DFT results

crystal	symmetry	system	theory	remark	result
Mo₂C	#60	-	RPBE on r2SCAN geometries	-	E_form (against diamond) -0.2 eV atom⁻¹
TiN(111) slab capped by a complete O plane in place of the next N plane, with one O–H bond per three capping O atoms	-	surface O atom (bonded to 3 Ti; accepting an H bond from N; 0.1 Å below the adsorbate-free surface's top heavy atom) beside reacted trimethyl(pyrrolidino)silane (turned into C7H18NSi (with H from the slab, with no bond to the surface)), surface coverage 1.08 nm⁻²	r2SCAN on r2SCAN+rVV10 geometries	an idealized termination; other products may be lower; the hole is probably overscreened in this small cell	O Bader charge (core-hole state, incl. hole charge) -0.83 e